Simulation summary

When an extra Zn atom in amorphous La2O3 (charge +2, mean over cells) is calculated with DFT-r2SCAN (remark: a learned potential made the glass), the Bader charge on the zinc (Zn) atom before migration is 1.20 e, the total spin magnetic moment at the initial NEB endpoint is 0.0 Bohr magnetons, the distance between Zn and the closest neighboring atom in the initial configuration for migration is 1.93 angstrom and the host strain energy at the start of the migration path is 2.39 eV. When the recoil ejection of W from the surface of O-modified W(110) (10.6 O nm⁻² added to the bare surface) (kick along the outward normal to the W atom, which has 10 W-W and 3 W-O bonds to the surface and lies 1.16 Å below the highest atom, 0.85 nm² cell at 0 K) is calculated with DFT-r2SCAN (remark: this method missed its lab check on differences between elements' cohesive energies; the free atom's calculated spin isn't the real one's), the frozen-geometry removal energy E$_{rem}$ of neutral W is 12.62 eV.